chalcopyrite CuAlSe2 (I-42d), -1% uniaxial strain along [001]; r2SCAN0 (remark: doubtful: the differences between the cells may be largely numerical noise or rounding); computed bandgap: 3.28 eV [measured: unstrained CuAlSe2 (chalcopyrite, I-42d): band gap 2.67 eV]
C6Br6 (P2_1/c), +1.5% biaxial strain in the (100) plane, other dimensions held; HSE06+D3; computed bandgap: 3.63 eV
PuAl2 (Fd-3m); HSE06 hybrid DFT (remark: not the ground state); computed bandgap: 0.00 eV [measured: band gap 0 eV (MgCu2 type, metallic, no gap)]
CdAg2SiSe2Te2 (C2); HSEsol; computed bandgap: 1.16 eV